DFT results

a single Mo adatom on Mo(110) with Ta in a quarter of its top layer by transition-state theory on RPBE with r2SCAN+rVV10's prefactor (remark: not checked against measurements; the added element's arrangement is assumed) → per-path rate constant for hopping in the lowest-barrier direction at 25 °C 2.3e-06 s⁻¹, per-path rate constant for hopping in the lowest-barrier direction at 100 °C 0.0095 s⁻¹, per-path rate constant for hopping in the lowest-barrier direction at 250 °C 130 s⁻¹, per-path rate constant for hopping in the lowest-barrier direction at 400 °C 24000 s⁻¹
gas-phase oxidative-addition pathway from Co(CH₂CHCH₂)(CO)₂ + NH₃ to CoH(CH₂CHCH₂)(NH₂)(CO)₂ by ωB97M-V//ωB97X-D3(BJ) → Eckart tunneling correction factor for the highest transition state at 100 °C 1.6, Eckart tunneling correction factor for the highest transition state at 200 °C 1.4, Eckart tunneling correction factor for the highest transition state at 300 °C 1.2, Eckart tunneling correction factor for the highest transition state at 400 °C 1.2
intermediate in the aqueous cleavage of the Ge-F bond of Ge(OH)3-F by H3PO4, 3 further explicit waters, etchant at 1 mol/L, associative path; at this point: adduct by ωB97M-V/SMD//B3LYP-D4 → Wiberg index of the scissile Ge–F bond to the leaving group 0.50, intrinsic atomic orbital partial charge on the central germanium atom 1.79 e, leaving-fluorine IAO charge -0.64 e
silicon carbide [No. 186], (0001) cleavage with H occupying interstitial sites on the fracture plane, polytype 4H, H areal density 12.2 atoms/nm² (1 per primitive in-plane cell), uncharged cell, interlayer spacing 1.89 Å at the cut, Si and C terminations on opposite sides by DFT (r2SCAN) (remark: may depend on the slab's thickness; the guests by themselves already part the crystal) → maximum local magnetic moment at large rigid separation 0.28 μB
wurtzite AlN [P63mc], B on Al's site, charge +1, spin 1/2, about Cs symmetry, nucleus: N with 1 B at 1.53 Å and 3 Al at 1.96 to 1.98 Å, 3.21 Å from the atom with the most spin, mean of 2 alike by r2SCAN on HSE06 geometries → ¹⁴N nuclear quadrupole coupling constant -1.30 MHz, Voronoi spin population of the atom 0.017 electrons
IGZO [No. 10], Sn-vacancy pair (Sn_{In}–v_{In}), Ga and Zn ordered in rows, charge -1, spin 1/2, on the In site with 6 O at a mean 2.19 Å and the In site with 6 O at a mean 2.19 Å, about C1 symmetry, nucleus: O with 1 Zn at 2.02 Å and 2 In at 2.23 Å, with the most spin by DD-PBE0 on HSE06 geometries → isotropic hyperfine interaction with the oxygen-17 nucleus -50.4 MHz, ¹⁷O axial hyperfine parameter b with A∥ = a + 2b -133 MHz, oxygen-17 quadrupole coupling constant (QCC) -14.6 MHz, Voronoi spin population of the atom 0.927 electrons
gaseous Ru(PhEt)(chd), name: (1,3-cyclohexadiene)(ethylbenzene)ruthenium by ωB97M-V//ωB97X-D3(BJ) (remark: not checked against measurements) → IE_v 6.69 eV, IE_ad 6.06 eV
second intermediate in the aqueous cleavage of the Si-O bond of Si(OSiH3)2F-OSiH3 (a cluster model of SiO2) by HF with H3O⁺, 3 further explicit waters, etchant at 1 mol/L, its parts already together, associative path; at this point: adduct by ωB97M-V/SMD//B3LYP-D4 → Wiberg index of the scissile Si–O bond to the leaving group 0.37, intrinsic atomic orbital partial charge on the central silicon atom 1.97 e, leaving-oxygen IAO charge -0.83 e
a-InGaZnO (In:Ga:Zn = 1:3:6), O atom (neighbours Ga at 1.83 Å (which has 4 O), Zn at 2.05 Å (4 O), Zn at 2.20 Å (4 O), In at 2.24 Å (5 O); 3.28 Å from the defect) at an O vacancy (charge +2; the missing O was bonded to 1 Ga and 3 Zn; nearest metals Zn at 2.1 Å, Zn at 2.4 Å, Ga at 2.5 Å, Ga at 2.9 Å and Zn at 3.2 Å), 1 eV line broadening, absolute energy scale set by the measured peak of ZnO by r2SCAN with a full core hole (remark: not checked against measurements; a learned potential made the glass; the structure isn't a minimum in HSE06; includes a lasting rearrangement of the glass) → O K-edge XANES peak height (absolute cross section, peak 1 of 2) 0.98 Mb, maximum cross-section σ_max of O K-edge absorption peak 2 of 2 0.93 Mb
the gas-phase dissociation ZrHCl3 → ZrHCl2 + Cl by r2SCAN-D4//ωB97X-D3(BJ) (remark: not checked against measurements) → bond dissociation energy D_0 5.14 eV
β-silicon nitride [No. 176], Ta interstitial, spin-1/2 center with charge 0 and roughly S₆ symmetry by PBEsol on HSE06 geometries → combined contribution of all nitrogen atoms to the net spin magnetisation 0.23 electrons, combined contribution of all silicon atoms to the net spin magnetisation 0.03 electrons, combined contribution of all tantalum atoms to the net spin magnetisation 0.73 electrons
dicopper oxide [No. 224], Ti interstitial by r2SCAN with HSE06 band edges (remark: a lower state may be missing; a charge may not be stable; an unsure finite-size correction) → zero-phonon line for electron capture in charge state +3 1.76 eV, structural relaxation energy after a defect of charge +3 captures an electron 0.47 eV, average vibrational quantum for electron capture by a centre of charge +3 12 meV, lower bound on the Huang–Rhys factor S for electron capture in charge state +3 38.7, classical electron capture barrier for charge state +3 0.89 eV, emission FWHM at 300 K for electron capture in charge state +3 0.37 eV
Si–N bond cleavage in the silicon oxynitride cluster model Si(OSiH₃)(NH₂)₂-NHSiH₃ by HF₂⁻ in aqueous solution, 1 M etchant, 3 more waters treated explicitly, associative channel by ωB97M-V/SMD//B3LYP-D4 (remark: this method missed its lab check; probably overstates the barrier, as another protonated group would leave first; ωB97M-V's Si-N barriers are far below those from measured etch rates) → ΔE‡_elec(gas) contribution to ΔG‡ (25 °C) 89.0 kJ/mol, solvation part of ΔG_act (continuum model, T = 25 °C) -5.6 kJ/mol, contribution of the zero-point energy change to the free energy of activation at 25 °C -2.5 kJ/mol, thermal contribution to the activation enthalpy (excluding zero-point energy) at 25 °C -2.8 kJ/mol, −TΔS contribution to ΔG‡ at 25 °C 8.9 kJ/mol
unfunctionalized TiN(100), ordered monolayer of the phosphonic acid C10H6F17O3P (R-PO(OH)2 → RPO3* + H2, R = 1H,1H,2H,2H-perfluorodecyl), molecules packed at 3.2 per nm², 2 to a cell by optB88-vdW on rev-vdW-DF2 geometries (remark: not checked against measurements) → ΔE_rxn per molecule (vs uncoated surface + gas, negative if favourable) -4.44 eV
clean Si(001)-2×1, reaction H2O(g) → OH* + H* (dissociative adsorption) at neighbouring atoms of two dimers in one row (bare Ge and bare Ge), 2.36 nm² cell by transition-state theory on HSE06-D3(BJ)//r2SCAN+rVV10 (remark: r2SCAN+rVV10 missed its lab check on barriers; a state with two lone dangling bonds may have a lower, spin-polarized form; the adsorbed state is at another site) → log10[k(400 °C)/s⁻¹], starting from the adsorbed state 4.4, log10[k(600 °C)/s⁻¹], starting from the adsorbed state 6.2, log10[k(800 °C)/s⁻¹], starting from the adsorbed state 7.4, log10[k(1000 °C)/s⁻¹], starting from the adsorbed state 8.2
I substituting for S in free-standing monolayer 1T-HfS₂ by rev-vdW-DF2 → charge state with the lowest formation energy at midgap EF 1 e
the gas-phase reaction GaMe2(NiPr2) → GaHMe2 + iPrN=CMe2 by transition-state theory on r2SCAN-D4//PBE0-D3(BJ) (remark: not checked against measurements) → log10 of the high-pressure-limit rate constant in s⁻¹ at 200 °C -0.5, log10 of the high-pressure-limit rate constant in s⁻¹ at 300 °C 1.9, log10 of the high-pressure-limit rate constant in s⁻¹ at 400 °C 3.6
EtSH adsorbed on bare bixbyite In2O3(111), coverage 0.56 per nm², reacted: split into C2H5S (on In) and H (on O), 1 S-H bond opened by r2SCAN+rVV10 (remark: not checked against measurements; other products may be lower) → adsorption energy with surface reaction, referenced to the gas-phase molecule (exothermic negative) -2.48 eV
polar o-Hf₀.₅Zr₀.₅O₂ with 6.25% of the cations replaced by Y and 1.56% of the O sites left vacant as compensation, lattice-matched to the polar phase's (111) plane under -2% biaxial strain, own minimum-energy orientation, cation disorder from a single Hf₁₅Zr₁₅Y₂O₆₃ SQS by r2SCAN+rVV10 (remark: not checked against measurements) → smallest pseudocubic lattice constant 5.034 angstrom, intermediate pseudo-cubic cell parameter 5.062 angstrom, largest pseudocubic lattice parameter 5.211 angstrom
rupture of the Si–Si bond in Si(SiH₃)(OH)₂-SiH₃ (a cluster representing silicon) on acid hydrolysis with H₃O⁺ in aqueous medium, 3 extra explicit H2O, [etchant] = 1 M, direct route, no adduct by DLPNO-CCSD(T)/CBS//B3LYP-D4 plus ωB97M-V/SMD solvation (remark: this method missed its lab check; probably too high, as the hydronium must stay beside the bond) → Δ‡G at 25 °C (greatest increase from the reactants or any preceding local minimum) 150.5 kJ/mol, decadic logarithm of the Eyring–Polanyi rate per bond in s⁻¹ at 25 °C with etchant at 1 mol dm⁻³ -13.6
gaseous Ti(NH2)2(NMe2)2⁻, doublet, anion of: diamidobis(dimethylamido)titanium by ωB97X-D3(BJ) → shortest center-to-ligand Ti-N distance 1.996 angstrom, center-to-ligand d_max(Ti–N) 2.004 angstrom, min ∠N-Ti-N 105 degrees, maximum bond angle θ(N-Ti-N) 115 degrees
tetragonal (P42/nmc) ZrO2 with Ce on 37.5% of the cation sites, stress-free, one quasi-random Zr20Ce12O64 cell by hybrid DFT (HSE06) (remark: the same calculation in r2SCAN+rVV10 missed its lab check) → orientationally averaged static dielectric constant, clamped cell 45.3, lowest principal static κ at fixed strain 25.6, intermediate principal static dielectric constant (strain-clamped) 52.1, largest principal static dielectric constant at fixed strain 58.1
tetragonal (P42/nmc) ZrO2 with Ce on 6.25% of the cation sites, clamped to the polar phase's (001) plane at +1% biaxial strain, in its own lowest orientation, one quasi-random Zr30Ce2O64 cell by DFT (PBEsol) (remark: the same calculation in r2SCAN+rVV10 missed its lab check) → orientationally averaged static dielectric constant, clamped cell 70.5, out-of-plane static permittivity at fixed strain, fourfold axis in plane 89.0, lowest principal static κ at fixed strain 20.1, intermediate principal static dielectric constant (strain-clamped) 88.9, largest principal static dielectric constant at fixed strain 102.4
gas-phase reaction PEt2 → PEt + Et by CCSD(T)//PBE0-D3(BJ) → bond strength as the dissociation enthalpy at T = 298 K 270.6 kJ/mol
a-InGaZnO (In:Ga:Zn = 3:1:2), Ga atom (bonded to 5 O at 1.81 to 2.11 Å), pristine, quenched model 2 by HSE06 on r2SCAN geometries (remark: such values missed their lab check; a learned potential made the glass) → ⁷¹Ga NMR quadrupolar coupling parameter C_Q -25.1 MHz
surface reaction SiH₂F* → SiHF* + H* on the Si-terminated IrSi(011) surface (axes b < a < c) by harmonic transition-state theory on RPBE//rev-vdW-DF2 (remark: no saddle, as the path falls straight to the products) → log10 kf(200 °C) in s⁻¹ 8.6, log10 kf(300 °C) in s⁻¹ 9.2, log10 kf(400 °C) in s⁻¹ 9.7, log10 kb (s⁻¹ per site, unit coverages) at 300 °C 7.0
one Fe atom on a substrate-free 1T-PtSe₂ single layer with an isolated Se vacancy in the upper atomic plane of Se, at the top of the penetration barrier by r2SCAN+rVV10 (remark: an electronic state is unsure) → sheet deformation energy 2.78 eV
B3 aluminium phosphide, As interstitial by DFT (r2SCAN) (remark: the guest may have taken a host atom's site) → distance between As and its nearest neighbor P in the +3 charge state 2.35 angstrom
the gas-phase reaction GeH3(vinyl) → GeH3 + vinyl by ωB97M(2)//PBE0-D3(BJ) (remark: not checked against measurements) → bond strength as the dissociation enthalpy at T = 298 K 363.5 kJ/mol
methylated amorphous SiO2 (a model of SiOCH), with 2.8 Si-CH3 and 1.4 OH per nm², reaction [C2H3O2]* + HfCl4 → Cl* + [C2H3O2]HfCl3 at a full inhibitor layer of acetic acid (bound by AcOH + OH* → C2H3O2* + H2O; 0.7 per nm²), 1.45 nm² cell by r2SCAN+rVV10 (remark: one patch of a glass that a learned potential made; the slab may have a lower form) → d(Hf–O) of the reacting pair at the TS 1.99 angstrom, d(Cl–Si) of the reacting pair at the TS 2.18 angstrom, d(Hf–Cl) of the reacting pair at the TS 2.78 angstrom, d(O–Si) of the reacting pair at the TS 3.53 angstrom
ferroelectric orthorhombic zirconium oxide, Pt interstitial by r2SCAN with HSE06 band edges (remark: a lower state may be missing; such peaks were too low in GaN) → PL band maximum ħω_max for radiative capture of a CBM electron in charge state +1 1.42 eV
ZrF₄ (bulk) [C2/c], etch reaction ZrF4(s) + 2 CH3OH(g) → ZrF2(OCH3)2(g) + 2 HF(g) by rev-vdW-DF2//r2SCAN+rVV10 (remark: only r2SCAN+rVV10 has a lab check's verdict) → overall reaction energy per removed atom 2.66 eV